Simulation summary

amorphous ternary oxide containing indium and gallium in a mole ratio of 1 to 2, Ga atom (bonded to 4 O; 3.07 Å from the defect) at an O vacancy holding two H (charge 0; as two H on metals; the missing O was bonded to 4 Ga; nearest metals Ga at 1.6 Å, Ga at 2.1 Å, Ga at 2.3 Å, Ga at 2.3 Å and Ga at 3.2 Å) / r²SCAN (remark: such values missed their lab check; a learned potential made the glass) / C_Q (e²qQ/h) of ⁷¹Ga: -18.0 MHz / electric field gradient asymmetry parameter: 0.51
Ga2O3 (amorphous), Ga atom (bonded to 4 O; 3.50 Å from the defect) at an O vacancy holding one H (charge -1; as H on metal; the missing O was bonded to 3 Ga; nearest metals Ga at 1.6 Å, Ga at 1.9 Å, Ga at 2.4 Å, Ga at 3.2 Å and Ga at 3.5 Å) / HSE06 on r2SCAN geometries (remark: such values missed their lab check; a learned potential made the glass; metals trap two of the electrons, and in HSE06 such forms are almost never as stable as charge +1; the sign means little, as η is near 1) / C_Q (e²qQ/h) of ⁷¹Ga: 12.5 MHz